Simulation summary

Q: What does r²SCAN give for BaTi4N6 (Cmcm)?
A: The distance to the next valence band is 0.00 eV.

Task: estimate the r²SCAN result for Rb4CdSi2O7 (P-1).
Answer: distance to the next valence band 0.25 eV

Task: estimate the r²SCAN result for spinel Sn3N4.
Answer: distance to the next valence band 0.00 eV

Q: What does r2SCAN+rVV10 give for BaZnOTe (P3m1)?
A: The distance to the next valence band is 0.00 eV.

Q: What does r²SCAN give for Ba4CePd3O12 (C2/m)?
A: The distance to the next valence band is 0.08 eV.

Q: What does r²SCAN give for La4N2S3 (C2/c)?
A: The distance to the next valence band is 0.00 eV.

Task: estimate the r2SCAN+rVV10 result for strontium lanthanum indium selenide (Sr2LaInSe4) (P2/m).
Answer: distance to the next valence band 1.76 eV

Q: What does r2SCAN+rVV10 give for cesium rubidium lead bromide (CsRb2PbBr5) (Immm)?
A: The distance to the next valence band is 1.04 eV.

Task: estimate the r2SCAN+rVV10 result for CsNbBr6 (C2/c).
Answer: distance to the next valence band 0.00 eV

Task: estimate the r2SCAN+rVV10 result for Ca6AsN2I3 (C2/m).
Answer: distance to the next valence band 0.00 eV

Q: What does r2SCAN+rVV10 give for cesium sodium thorium selenide (Cs2Na2ThSe4) (C2/m)?
A: The distance to the next valence band is 0.01 eV.

Q: What does r²SCAN give for K2SnSi6O15 (P-1)?
A: The distance to the next valence band is 0.15 eV.

Task: estimate the r2SCAN+rVV10 result for orthorhombic CsPbCl3 (Pnma).
Answer: distance to the next valence band 0.61 eV

Task: estimate the r2SCAN+rVV10 result for Ca(N2H4)2(BH4)2 (C2/m).
Answer: distance to the next valence band 0.01 eV

Q: What does r²SCAN give for Ba2PaO3N (Immm)?
A: The distance to the next valence band is 1.23 eV.

Task: estimate the r²SCAN result for olivine-type Mg2GeSe4.
Answer: distance to the next valence band 0.00 eV